Calculated properties

Q: What does DFT (r2SCAN) give for Sc6Ir2O (space group P2_1/c)?
A: The interstitial electron count per f.u. is 0.53.

Task: estimate the DFT (r2SCAN) result for Sc5Pt2As (space group I4/mcm).
Answer: interstitial electron count per f.u. 0.27

Task: estimate the DFT (r2SCAN) result for Mg8Sn2Si (space group C2/m).
Answer: interstitial electron count per f.u. 0.28

Task: estimate the r2SCAN+rVV10 result for Ca6SbSe4 (space group Cmcm).
Answer: interstitial electron count per f.u. 0.30